Calculated properties

NiSbAs (P2/m) was studied in r²SCAN, where its plasma frequency ω_p equals 4.54 eV, its rms band velocity at the Fermi level equals 6.19 ×10⁵ m/s, its interconnect figure of merit ρλ equals 15.7 ×10⁻¹⁶ Ω m², its lowest plasma frequency ω_p equals 3.68 eV, its maximum plasma energy ħω_p equals 5.31 eV and its electrical resistivity times electron mean free path (ρ·λ) for transport along the best axis equals 12.3 ×10⁻¹⁶ Ω m².
Within r²SCAN, La2PtSn (Amm2) is found to have a mean atoms-in-molecules (AIM) charge on La of 1.45 e, a mean atoms-in-molecules (AIM) charge on Pt of -1.68 e and a mean atoms-in-molecules (AIM) charge on Sn of -1.22 e.
Within HSE, SrSn2F11 (Cmmm) is found to have a calculated bandgap energy of 4.48 eV.
AmMg3P3 (P63/mmc) was studied in r²SCAN, where its magnitude of the spin contribution to the americium magnetic moment in the presence of SOC equals 5.83 Bohr magnetons.
Gd2AgHg (Fm-3m) was studied in r²SCAN, where its interband contribution to ε_2 at 0.5 eV equals 53, its interband contribution to ε_2 at 0.75 eV equals 40, its interband contribution to ε_2 at 1 eV equals 34, its interband contribution to ε_2 at 1.25 eV equals 23, its interband contribution to ε_2 at 1.5 eV equals 15 and its interband contribution to ε_2 at 2 eV equals 13.
Within r²SCAN, YZr3Fe8 (R3m) is found to have a saturation magnetization of 0.89 T and a spin polarization ratio at the Fermi level of -2 %.
Ag6InGa2 (P-1) was studied in r²SCAN, where its interband contribution to ε_2 at 3 eV equals 8.7 and its interband contribution to ε_2 at 5 eV equals 3.4.
Within r²SCAN, Rb3BiSb2O6 (P-3m1) is found to have a mean atomic volume of 20.9 A^3/atom.